We ran DD-r2SCANH on ordered Mg₀.₅Hg₀.₅O (R3̄m) (at 8 gigapascals) and found that its computed bandgap energy is 3.5 eV.